DFT results

diffusion of the N self-interstitial along the (10-11) twin boundary in WC-type TaN / DFT-PBEsol (remark: not checked against measurements) / defect formation energy at the boundary minus that of the same defect in bulk TaN: -3.95 eV